Computed values

formula & symmetry & theory & result \\
\hline
CuGa2Se3S & P1 & r2SCAN & closest Cu–S contact distance 2.26 Å; closest Ga–S contact distance 2.29 Å; closest Cu–Se contact distance 2.39 Å \\
Ca2Pd4Sb3 & Cmce & r2SCAN & reflectivity at 450 nm 40 %; reflectivity at 550 nm 46 %; reflectivity at 633 nm 52 %; reflectivity at 650 nm 53 % \\